First-principles data

DFT-r2SCAN gives the (010) surface of ZnBe2S3 (Fdd2) (ending in ZnBeS2 over S) a surface energy of 0.6 J/m2.
DFT-r2SCAN gives the (20-1) surface of Ni3Cu (C2/m) (ending in half a plane of Cu over Ni) a surface energy of 2.2 J/m2.
DFT-r2SCAN gives In8IrO8(110) (Fm-3m) (2 In termination above 2 O) a surface energy of 0.8 J/m2.
DFT-r2SCAN gives the (101) surface of Rb2Li2GeO4 (P-1) (ending in Li over 2 Rb) a surface energy of 0.4 J/m2.